DFT results

With scalar-relativistic ωB97M-V, we obtain for the gallium–indium neutral-atom pair in isolation (lowest electronic state found, relative to the separate atoms) (remark: not checked against measurements) a pair interaction energy at an interatomic distance of 0.7 Å of 708.4 eV, a pair interaction energy at an interatomic distance of 0.8 Å of 437.7 eV, a pair interaction energy at an interatomic distance of 0.9 Å of 277.2 eV, a pair interaction energy at an interatomic distance of 1 Å of 173.4 eV, a pair interaction energy at an interatomic distance of 1.1 Å of 108.2 eV and a pair interaction energy at an interatomic distance of 1.2 Å of 68.28 eV.
With DFT (r2SCAN), we obtain for an In atom (bonded to 5 O; 3.06 Å from the defect) at interstitial H (charge +1; as a hydroxyl; nearest metals In at 2.6 Å, Zn at 2.6 Å, In at 2.7 Å, In at 3.1 Å and In at 3.2 Å) in amorphous In-Zn-O with In:Zn = 2:1 (remark: not checked against measurements; a learned potential made the glass; includes a lasting rearrangement of the glass; without the cell's charged background, about 0.2 eV higher per unit of positive charge; with the core hole its sign may differ) an In 1s binding energy shift without final-state effects, relative to the In average in the defect-free film of -0.06 eV and an In 1s binding energy shift in the initial-state approximation, relative to the same atom without the defect of 0.08 eV.